- cubic Na3SbSe4 in I-43m: Pollmann-Büttner model on r2SCAN+rVV10, with the ions' screening direct exciton binding energy including phonon screening 0.0747 eV, exciton radius for the direct transition with phonon screening 10.0 Å
- Ge3Pt4Si2Zn3 in P-43m: r2SCAN, for the best-conducting or the mean polarisation (remark: above a zero of ε1 at 2.83 eV that is too damped to count) energy of the first plasmon for the polarisation of highest conductivity or averaged over polarisations 17.11 eV